First-principles data

crystal, space group, system, theory, result
SrTi2HfO6, "Imm2, no. 44", -, SevenNet-0 (machine-learned potential), lowest optical phonon frequency at Γ (imaginary shown as negative) -116.2 cm^-1
TiMo7, "P2/m, no. 10", -, PET-OMAD-S (machine-learned potential), lowest optical phonon frequency at Γ (imaginary shown as negative) 113.2 cm^-1
GaAl2P3, "I-4m2, no. 119", +1% biaxial strain in the (100) plane, PBEsol, lowest optical phonon frequency at Γ (imaginary shown as negative) 106.0 cm^-1; mean electronic dielectric constant ε_∞ 9.098; orientationally averaged refractive index in the long-wavelength limit 3.016
GaAlAsSb, P3m1, -, PBEsol, lowest optical phonon frequency at Γ (imaginary shown as negative) 48.16 cm^-1
BaSrNI, R3m, -, PBE, lowest optical phonon frequency at Γ (imaginary shown as negative) 55.56 cm^-1
AlCu, P-6m2, -1% uniaxial strain along [1-100], EAM (force field), lowest optical phonon frequency at Γ (imaginary shown as negative) 157.6 cm^-1
ZnGeN2, "P3m1, no. 156", +1.6% uniaxial strain along [11-20], PBE, lowest optical phonon frequency at Γ (imaginary shown as negative) 118.3 cm^-1
SbInSe2Te, "R3m, no. 160", -, PET-OMAD-S+D3(BJ) (machine-learned potential), lowest optical phonon frequency at Γ (imaginary shown as negative) 53.64 cm^-1